Calculated properties

At the r2SCAN level, Ba2Al7Si (P-4m2, tetragonal) shows a plasma frequency of 4.19 eV, a rms Fermi velocity of 8.04 ×10⁵ m/s, a resistivity times mean free path of 24.6 ×10⁻¹⁶ Ω m², a lowest plasma frequency of 1.36 eV, a highest plasma frequency of 5.04 eV and a resistivity times mean free path along best axis of 17.4 ×10⁻¹⁶ Ω m².

According to r2SCAN+rVV10, KCdPuBr6 (P-31c, trigonal) has an electron mass (in the ab plane) of 48 m_e.

According to r2SCAN, SrRh3Si7 (R-3c, rhombohedral) has an absorption of a small sphere in water (400 to 700 nm) of 9.2 μm²/μm³ and an absorption of a small sphere in water (700 to 1350 nm) of 3.8 μm²/μm³.

According to r2SCAN, LiBiCdF6 (P-31c, trigonal) has a theoretical band gap of 4.6 eV.

At the r2SCAN shifted to the HSE06 gap level, MgCo2S4 (Fd-3m, cubic) shows a refractive index at long wavelengths of 2.92, an electronic permittivity of 8.53, a refractive index at 589 nm of 3.29, an onset of direct absorption at 1 per μm of 2.63 eV, a theoretical onset above band gap of 0.70 eV and an onset of direct absorption at 10 per μm of 2.79 eV.

At the r2SCAN+rVV10 shifted to the HSE06 gap level, B4H10 (P21/c) shows a refractive index at long wavelengths of 1.63, an electronic permittivity of 2.64, a refractive index at 589 nm of 1.64, a birefringence at long wavelengths of 0.051, a birefringence at 589 nm of 0.054 and a Abbe number of 51.

At the HSE06 level, Ca2Nb3O8 (C2/m, monoclinic) shows a sizes of the largest moments within atomic spheres (Nb) of 0.41 μB.

At the r2SCAN+rVV10 level, Rb2GeOSe2 (C2/m, monoclinic) shows a theoretical band gap of 2.7 eV.

At the r2SCAN+rVV10 level, In2Sn2Bi3 (Cmmm, orthorhombic) shows a mean Bader charge (In) of 0.17 e, a mean Bader charge (Sn) of -0.03 e and a mean Bader charge (Bi) of -0.10 e.

According to r2SCAN, YNi9In2 (R-3m, rhombohedral) has a site moments (Y) of -0.06 μB.

According to r2SCAN, CuPdO3 (Cmmm) has a volume of 11 Å³ per atom.

At the r2SCAN+rVV10 level, TlHg2PaCl6 (Fm-3m, cubic) shows an electrons per atom (filled shells, Pa 5f) of 1.6, a band centre from the valence band top (filled shells, Pa 5f) of -2.47 eV, an electrons per atom (filled shells, Cl 3p) of 5.2 and a band centre from the valence band top (filled shells, Cl 3p) of -2.67 eV.

At the r2SCAN level, TiFe4Ni15 (P4/mmm) shows a field gradient Vzz (Ti) of -0.01 ×10²¹ V/m².

According to r2SCAN, Zr6PdAs2 (P-62m, hexagonal) has a mean Bader charge (Zr) of 1.00 e, a mean Bader charge (Pd) of -2.22 e and a mean Bader charge (As) of -1.87 e.

At the r2SCAN+U level, CuV6O15 (P-1, triclinic) shows a volume of 12 Å³ per atom.

According to r2SCAN shifted to the HSE06 gap, SrTi(PO4)2 (C2/m) has a refractive index at 589 nm (at 23° from c) of 1.80, a refractive index at 589 nm (along b) of 1.80 and a refractive index at 589 nm (at 27° from a) of 1.87.

According to r2SCAN, ScCoGa3 (Pm-3m, cubic) has a quadrupole coupling size (Co) of 33.0 MHz and a highest NQR line (Co) of 7.06 MHz.

According to r2SCAN, Rb2MoO2F4 (Ama2, orthorhombic) has an energy above hull of 0.0 meV/atom, a cohesive energy of 4.61 eV/atom and a density of 4.14 g/cm³.

At the r2SCAN+rVV10 level, KFeUSe3 (Cmcm, orthorhombic) shows a mean Bader charge (K) of 0.82 e, a mean Bader charge (Fe) of 0.67 e, a mean Bader charge (U) of 1.83 e and a mean Bader charge (Se) of -1.11 e.

At the r2SCAN+U level, LaCoF5 (C2/c, monoclinic) shows an energy above hull of 106 meV/atom and a density of 4.24 g/cm³.

According to r2SCAN, HoCuGe (P63/mmc, hexagonal) (remark: metallic, and in good metals electrons carry most of the heat) has a bulk over shear modulus of 1.60, a longitudinal sound speed of 4.52 km/s, a transverse sound speed of 2.64 km/s, a mean sound speed of 2.93 km/s, a Debye temperature of 328 K and a minimum lattice thermal conductivity of 0.77 W/(m K).

According to r2SCAN, HfRh3Si2 (C2/m) has a states at the Fermi level of 0.47 per eV per atom.

According to r2SCAN, PdPt6Cu (Fm-3m, cubic) has an interband ε2 (3 eV) of 9.7 and an interband ε2 (5 eV) of 4.6.

According to r2SCAN+rVV10, CsAlPo2 (C2/c, monoclinic) has a volume of 42 Å³ per atom.